Simulation summary

AuCuHfIn (No. 216) by r2SCAN → bulk modulus B$_0$ 142 GPa
Cr$_3$La$_2$Si (No. 194) by PBEsol → bulk modulus B$_0$ 60 GPa